Al5Ni4Co (110) in P4/m, tetragonal, film 18.3 angstroms in thickness by MACE-MPA-0 (machine-learned potential) → E_surf 2.19 J m⁻²
LiC in Immm, orthorhombic, B atom occupying a C lattice site, biaxial ε∥ = -1.5% on (100), doping level 1/16 by DFT (PBE) → energy of substitution 2.60 eV